Simulation summary

Ni2ScLa in Amm2, No. 38 by DFT-r2SCAN => B0 72 GPa
Rh4HfCaSi4 in P4/mmm, No. 123 by DFT-r2SCAN => unscreened plasma energy of the conduction electrons 3.19 eV, minimum unscreened plasma energy over polarizations 2.98 eV, lowest-energy plasmon 19.61 eV, −ε′/ε″ (633 nm) 0.00, absorptance averaged over the solar spectrum in the opaque limit 43 %, visible transmittance T_vis at a film thickness of 10 nm 28 %